Simulation summary

* BaRh2Sb (R-3m): DFT-r2SCAN V/N 25 Å^3/atom
* YbAu2Si2, (100) film, about 11 Å thick: DFT-HSE06 calculated band-gap energy 0.0 eV
* CdS5Zn4(1 0 0) (Imm2, #44), 7.7 Å thin film: DFT-HSE06 ionisation energy 6.7 eV
* O6Pt2Sr (P-31m, #162): LAK density of states within about 0.4 eV of the Fermi energy 0.742 states/eV per atom
* IrKS2(11-20) (P-3m1, #164), 3.7 Å thin film: r2SCAN+SOC (remark: doubtful: it includes the strain energy of another functional's geometry) surface energy 0.7 J m⁻²
* 1T-silicon ditelluride, Pd_Si, 1/9 substitution: PET-MAD-S 1.6 (machine-learned potential) (remark: doubtful: it includes the strain energy of another functional's geometry) substitutional energy -1.1 eV
* AuGa3V12 (Pmmm, #47), neutral Vac_V (site 3 of 5), cell size N_atoms = 32: DFT-PBEsol density of states within about 0.4 eV of the Fermi energy 1.306 states/eV per atom
* Ti3Ge (Cmcm), (010) surface, 9.1 Å film: DFT-r2SCAN WF 4.5 eV
* Ag7Cu(1 1 0) (P4/mmm, #123), 4.0 Å thin film: DFT-PBEsol surface energy 1.2 J m⁻²
* Ca3Ag3AsSb2 (P-62m): PET-OMat-S (machine-learned potential) compression modulus 49 GPa
* delafossite AgAlO2 (R-3m), Ni substituting for Al, 25% Ni: DFT-PBEsol total magnetization of the cell 1 Bohr magnetons, highest spin moment of any atom 0.759 Bohr magnetons
* GeIr2LaSi(1 0 0) (I4mm, #107), 12.4 Å thin film: DFT-r2SCAN WF 4.2 eV
* Ag2AsBaBi(1 0 0) (P4/nmm, #129), 4.7 Å thin film: MACE-MPA-0 (machine-learned potential) surface energy 0.5 J m⁻²
* AuNi2Sn4(11-20) (R-3m, #166), 4.2 Å thin film: HSEsol WF 4.6 eV
* thortveitite-type scandium pyrogermanate (C2/m, #12), Re_Ge, 1/6 substitution: optB88-vdW (remark: doubtful: it includes the strain energy of another functional's geometry) substitutional energy 2.2 eV
* Ti2TaAlC2 (P-3m1): DFT-r2SCAN E_f -0.9 eV per atom
* Ca2Pd6Ga (C2/m), (001) surface, 17.6 Å film: DFT-r2SCAN surface energy 1.0 J m⁻²
* Hg6S2Se3Te (P-4m2, #115), neutral V_S, cell size N_atoms = 24: PBE0 calculated largest gap near E_F 1.407 eV, calculated HOMO-LUMO energy gap ΔE_HL 1.407 eV
* K2Li2O4Pb (C2/m, #12), neutral V_K, cell size N_atoms = 27: DFT (LDA) calculated largest gap near E_F 1.635 eV, calculated HOMO-LUMO energy gap ΔE_HL 0.000 eV
* CdHgMg2Te4 (I-4, #82), Sb_Te, 1/16 substitution: DFT-r2SCAN substitutional energy 1.9 eV
* ScHfZr6 (Amm2), neutral Sc-on-Zr antisite (site 2 of 4), 32-atom cell: DFT-PBEsol density of states within about 0.4 eV of the Fermi energy 0.987 states/eV per atom
* SSe2TeZn4 (Cm, #8), As_S, 1/4 substitution: r2SCAN+D3(BJ)-ATM calculated largest gap near E_F 1.545 eV, calculated HOMO-LUMO energy gap ΔE_HL 0.000 eV
* HfPd (Cmcm), Pt substituting for Pd, 1 in 12: AM05 density of states within about 0.4 eV of the Fermi energy 0.693 states/eV per atom
* Cd4SeS2Te (Cm): PET-OMAD-S+D3(BJ) (machine-learned potential) E_f -0.5 eV per atom
* AlCu2Se4Tl (I-42m, #121), Ni_Cu, 1/8 substitution: DFT (LDA) (remark: doubtful: the moment doesn't fit the electron count, so bands are partly filled on this k-mesh) total magnetization of the cell 1.288 Bohr magnetons, highest spin moment of any atom 0.878 Bohr magnetons
* Hf2ScSi2(1 0 0) (P4/mbm, #127), 3.5 Å thin film: DFT-PBEsol WF 3.7 eV
* Ag2Au3Sn2 (C2/m, #12): DFT-PBEsol lattice parameter a 10.00 Å, unit cell dimension b 4.165 Å, unit-cell edge length c 6.554 Å
* K2PtC6N6 (P-31m): DFT-r2SCAN calculated largest gap near E_F 6.053 eV, calculated HOMO-LUMO energy gap ΔE_HL 6.053 eV
* silver indium sulfide(1 0 0) (Pmn2_1, #31), 8.2 Å thin film: DFT-HSE06 CBM depth below vacuum 4.3 eV
* CdMgSe2 (Pmc2_1, #26), neutral V_Se (site 2 of 2), cell size N_atoms = 32: DD-r2SCANH calculated largest gap near E_F 3.305 eV, calculated HOMO-LUMO energy gap ΔE_HL 3.305 eV
* CaGe3S4 (Pm, #6), Al_Ge (site 1 of 3), dopant: Al, 16.7%: rVV10 lattice parameter a 4.032 Å, unit cell dimension b 3.890 Å, unit-cell edge length c 11.18 Å, average distance from the dopant site to its 6 nearest neighbors 2.759 Å, relative change in mean atomic volume -2.424 %
* CGeSi6 (Pmm2, #25), neutral V_C, cell size N_atoms = 32: DFT-r2SCAN mean radial shift ⟨Δr⟩ of the defect's first neighbours (negative if inward) 0.155 Å, max. displacement of host atoms 0.297 Å